Within DFT (r2SCAN), vacancy-mediated migration of K in CoSi$_2$ (cobalt silicide) (#225) (Si-site substitutional–vacancy pair, vacancy also on the Si site) is found to have a net Bader charge of the K atom in the transition state of 0.61 e, a m_K at the TS of 0 μ_B, a transition-state relaxation volume of 12.4 Å3, a nearest potassium-cobalt distance at the transition state of 2.61 Å and a nearest potassium-silicon distance at the transition state of 2.64 Å. Within PBE0-D3(BJ)/SMD//B3LYP-D4, SiH$_3$-OH + OH⁻ in water (Si-O bond cleavage) (associative pathway, 3 additional explicit waters, etchant concentration 1 mol/L) (remark: this method missed its lab check) is found to have an effective activation Gibbs energy at 25 °C (maximum rise above the lowest preceding minimum, reactants included) of 53.0 kJ mol⁻¹ and a log10 of the Eyring rate constant per bond (s⁻¹) at 25 °C and 1 M etchant of 3.5. The Va$_{\mathrm{As}}$–Te$_{\mathrm{As}}$ center in AlAs (aluminum arsenide) (charge 0, atom: Al with 2 As at 2.48 to 2.49 Å, 1 Al at 2.72 Å and 1 Te at 3.10 Å, 2.0 Å from the defect) was studied in HSE06 ΔSCF on r2SCAN geometries (remark: such values missed their lab check, which had only other elements; one k-point can split like atoms by about 0.3 eV), where its Al 2p core-level shift relative to the perfect crystal equals 0.15 eV. α-Ga2O3 (R-3c) with Ge on 1.56% of the Ga sites (6.5×10²⁰ cm⁻³) (periodic array of neutral dopants, at the undoped r2SCAN lattice, no spin-orbit coupling) was studied in LAK on r2SCAN geometries (remark: not checked against measurements), where its Fermi level relative to the conduction band minimum equals 0.860 eV. Within DFT (r2SCAN), the O$_{\mathrm{i}}$–Ta$_{\mathrm{Hf}}$ center in HfZrO$_4$ (hafnium zirconium oxide) (#7) (alloy with ordered site occupancies, energetically preferred defect structure taken separately for each charge) (remark: not checked against measurements) is found to have a relaxation volume for q = -1, E$_F$ at the VBM of 2.2 Å3, an Ω$_{rel}$ for q = -1 with E$_F$ at the conduction-band minimum of 0.1 Å3, a dΔE_f/dε for (001) in-plane biaxial strain (positive in tension), q = -1, ε$_F$ = 0 at the VBM of 103 meV/% and a dE_f/dε (uniaxial stress ∥ [100], tensile ε > 0, q = -1, E$_F$ = E$_{VBM}$) of 51 meV/%. Within rev-vdW-DF2, an ordered monolayer of the thiol C6H5F9S (R-SH → RS* + ½ H2, R = 1H,1H,2H,2H-perfluorohexyl) on clean gold (111) surface (grafting density 2.29 molecules/nm², 1 per simulation cell) (remark: not checked against measurements; without the herringbone reconstruction) is found to have a φ (uncoated substrate) of 5.48 eV. An O atom (neighbours Ga at 1.82 Å (which has 4 O), Ga at 1.86 Å (4 O), Ga at 2.03 Å (4 O); 2.49 Å from the defect) at an O vacancy holding two H (charge 0; as two H on metals; the missing O was bonded to 1 In, 2 Ga and 1 Zn; nearest metals Ga at 2.0 Å, Ga at 2.2 Å, In at 2.3 Å, Zn at 2.8 Å and Ga at 3.4 Å) in a-In–Ga–Zn–O with cation ratio In:Ga:Zn = 2:3:1 was studied in LAK ΔSCF on r2SCAN geometries (remark: not checked against measurements; a learned potential made the glass), where its ΔE$_B$(O 1s) with respect to the pristine-film O average equals 0.33 eV. The point defect Ca$_{\mathrm{Sr}}$ in cubic SrTiO$_3$ (#221) was studied in r2SCAN with HSE06 band edges (remark: the carriers may be the host's own; a charge may not be stable; the host's gap is unsure; the carriers probably lie mostly on the host's atoms), where its trap level E$_t$ − E$_v$ (0/2+) equals 0.48 eV and its trap depth E$_c$ − E$_t$ (0/2+) equals 2.85 eV. Nb on Al's site in α-Al2O3 (R-3c) (net spin 0 μB at charge +2 and 1 μB at charge +1) was studied in HISS (remark: such values missed their lab check), where its reorganisation energy λ for q = +2, starting at the q = +1 equilibrium geometry equals 1.29 eV, its Huang-Rhys parameter for charge state +2, from the relaxed geometry of charge state +1 equals 15, its ħω_eff, charge state q = +2, along the +2/+1 configuration coordinate equals 77 meV, its reorganisation energy λ for q = +1, starting at the q = +2 equilibrium geometry equals 1.33 eV, its Huang-Rhys parameter for charge state +1, from the relaxed geometry of charge state +2 equals 16 and its ħω_eff, charge state q = +1, along the +2/+1 configuration coordinate equals 76 meV. Within harmonic transition-state theory on optB88-vdW//rev-vdW-DF2, the reaction SiH3N(CH3)2* → N(CH3)2* + SiH3* on Si-terminated IrSi(011) (axes b < a < c) precovered with 2.5 CH2CHCH2 per nm² (1.57 nm² of surface per periodic cell) (remark: the same calculation in rev-vdW-DF2 missed its lab check on clean surfaces' barriers; the layer rearranges into a higher form than its reference, and a lower one may exist; the path may rise further; any barrier to entering the layer is left out; only an estimate, as no saddle converged; may be too fast, as any rise to the separated fragments isn't counted) is found to have a log10 of the reactive sticking coefficient at 300 °C, neglecting site blocking by the layer of -4.8. Within DFT (r2SCAN), an O atom (bonded to 3 Ga at 1.84 to 1.96 Å) in non-crystalline Ga$_2$O$_3$ (pristine structure from quench run 7) (remark: such values missed their lab check; a learned potential made the glass) is found to have a ¹⁷O QCC (C_Q) of 6.12 MHz and a η$_Q$ of 0.57. A Zn atom (bonded to 3 O and 1 H; to 4 O without the defect; 1.72 Å from the defect) at an O vacancy holding one H (charge -1; as H on metal; the missing O was bonded to 2 Ga and 1 Zn; nearest metals Ga at 1.4 Å, Ga at 1.6 Å, Zn at 1.7 Å, Zn at 3.2 Å and Zn at 3.3 Å) in amorphous Ga-Zn oxide (Ga:Zn = 1:5) was studied in DFT (r2SCAN) (remark: such values missed their lab check; a learned potential made the glass; it may ionize in a larger cell; metals trap two of the electrons, and in HSE06 such forms are almost never as stable as charge +1), where its electric quadrupole interaction constant C_Q(⁶⁷Zn) equals 21.6 MHz and its η$_Q$ equals 0.23.